{"formula": "interstitial C atom close to the interface between SiO₂ and 4H-SiC(112̄0)", "case": "1.3 Å into the amorphous SiO2 from interface 2, bonded to 1 C + 1 H + 1 O + 1 Si at charge +2, bonded to 1 O + 2 Si at charge -2", "xc": "HSE06 hybrid DFT", "remark": "one site in one model; one charge is only metastable; includes a wider rearrangement of the stack; the defect moves or rebonds away from this site; this method missed its lab check; includes rebonding", "vertical (-1 → 0) level relative to the valence band maximum of 4H-SiC [eV]": 1.42, "relaxation energy after the vertical transition from charge -1 to 0 [eV]": 3.04, "ΔQ between the relaxed geometries of charge states 0 and -1 [amu^½ Å]": 13.5}